Computed values

When the reaction O-Si(SiCl3)Cl2* + H2O → O-SiCl2(OH)* + SiHCl3 (co-reactant's ligand exchange; following O-H* + Si2Cl6 → O-Si(SiCl3)Cl2* + HCl; the grafted Si is bonded to one O of the surface; SiCl3 = trichlorosilyl) on hydroxylated α-cristobalite SiO2(101) (single silanols, 4.9 OH/nm²) (calculated in a cell of 1.63 square nanometers) is calculated with r2SCAN+rVV10, the highest occupied level of the slab (before the step, relative to vacuum) is -7.78 eV and the lowest unoccupied level of the slab (before the step, relative to vacuum) is -1.76 eV.